crystal	symmetry	system	method	remark	result
MgSc₂Sn	P4/mmm	Sb replacing Sn (Sb_Sn), site fraction 1/8	r²SCAN	-	lattice constant a 4.533 Å; lattice constant c 4.318 Å; mean distance from the doped site to its 12 nearest neighbours 3.168 Å; change in volume per atom -0.088 %
HfN₆Ti₄Zr	P3m1	C replacing N (C_N) (site 2 of 6), site fraction 1/24	SevenNet-0 (machine-learned potential)	-	substitution energy 1.64 eV
Al₂Ga₃P₄Sb(100)	Imm2	7.9 Å slab	r²SCAN	-	electron affinity 4.10 eV
NbRu6Al5	Immm	-	r²SCAN	-	density of states within about 0.4 eV of the Fermi level 0.628 states/eV per atom
AlNbNiRu(110)	F4̄3m	10.7 Å slab	LDA	doubtful: it includes the strain energy of another functional's geometry	surface energy 2.22 J/m2
C₇Hf₈NZr₂	Pm	middle dopant pair	r²SCAN	-	shortest distance between the two N atoms 4.603 Å
BeCdHg6Se8	P-42m	neutral Se vacancy (next to 1 Be), 32-atom cell	GW (G₀W₀@PBEsol)	-	theoretical widest gap near the Fermi level 0.738 eV; theoretical gap between filled and empty levels 0.738 eV
AuPd₂Te₆(112̄0)	P3̄1m	14.2 Å slab	r²SCAN	-	work function 4.63 eV
Ge₃Ni₂Zr(101)	I4/mmm	7.7 Å slab	LDA	-	theoretical band gap 0.00 eV
Fe₄Ti₃V(110)	P4/mmm	4.1 Å slab	GGA-PBEsol	doubtful	largest spin moment on one atom 0.443 μB
HfPt2S2Se4	C2/m	sheet, 1 layer	r2SCAN+D3(BJ)	-	theoretical band gap 1.20 eV
As₅La₈P	I4̄	Zr replacing La (Zr_La) (9-fold site), site fraction 1/16	HSE	-	density of states within about 0.4 eV of the Fermi level 0.681 states/eV per atom
BaO₃Zn₂	Immm	-	r²SCAN	-	energy of formation -2.03 eV/atom
CaHSbZn(112̄0)	R3m	8.6 Å slab	HSE	-	theoretical smallest direct gap 1.858 eV
Mo₂S₈TiW	Imm2	neutral Ti on the Mo site (Ti_Mo), 24-atom supercell	r2SCAN+D3(BJ)	-	density of states within about 0.4 eV of the Fermi level 0.469 states/eV per atom
TiRhPtAu	I-4m2	(100) surface, 5.9 Å film	PET-MAD-S 1.6 (machine-learned potential)	-	surface energy 2.15 J/m2